DFT results

crystal	symmetry	system	theory	surface energy γ [J/m²]
MoPd5 intermetallic	#189	(10-10)-oriented surface, 12.4-Å-thick slab	PET-OMAD-S (machine-learned potential)	1.9
Ti5Pd intermetallic	#123	(110)-oriented surface, 6.1-Å-thick slab	PBEsol	1.9